DFT results

CHOH adsorbed on the Mo(110) surface precovered with 10.7 × 10^14 O atoms/cm², 1.12 nm² cell
functional: rev-vdW-DF2
remark: this method missed its lab check on clean surfaces; an adsorbed state may be short-lived; the layer has a lower arrangement that the search missed
adsorption energy penalty vs. the clean surface (positive = weaker binding): 0.21 eV

Ru(dmbd)(CO)3 adsorbed on Ru(0001) precovered with 5.0 O per nm², 1.59 nm² cell, dmbd: 2,3-dimethylbutadiene
functional: r2SCAN+rVV10//rev-vdW-DF2
remark: the same calculation in rev-vdW-DF2 missed its lab check on clean surfaces; a ligand is bound by another atom than usual; an adsorbed state may be short-lived
adsorption energy penalty vs. the clean surface (positive = weaker binding): 0.88 eV

O atom adsorbed on Rh(111) at a CO precoverage of 5.7 nm⁻², 1.57 nm² cell
functional: rev-vdW-DF2
remark: this method missed its lab check on clean surfaces; the clean surface's cell may differ in width
adsorption energy penalty vs. the clean surface (positive = weaker binding): 0.21 eV